Simulation summary

Calculations on Ac2BeO4 (space group P21/c) with HSE06 yield a calculated band-gap energy of 5.48 eV.
Calculations on tetragonal Au2BaO2 (space group I41/amd, no. 141) with HSE06 yield a calculated band-gap energy of 2.62 eV.